Calculated properties

Q: What does DFT-r2SCAN give for tantalum vanadium carbide (Ta2VC3) in P-3m1?
A: The lattice parameter a is 3.104 Å, the c-axis length is 7.503 Å, the mass per unit volume is 11.91 g/cc and the mean nearest-neighbor separation is 2.171 Å.

Task: estimate the DFT-r2SCAN result for SrPd7 in Fm-3m (on the lattice of CaPd7).
Answer: calculated energy gap 0.0 eV